DFT results

Crystal	System	Functional	Remark	Quadrupole coupling C_Q of ⁷¹Ga [MHz]
amorphous InGaZnO4 of low density (5.53 g/cm³)	Ga atom (bonded to 4 O; 1.80 Å from the defect) at an O vacancy (charge +2; the missing O was bonded to 1 In, 1 Ga and 1 Zn; nearest metals Ga at 1.8 Å, Zn at 1.8 Å, In at 2.2 Å, Zn at 2.8 Å and Zn at 3.3 Å)	HSE06 on r²SCAN geometries	such values missed their lab check; a learned potential made the glass	13.1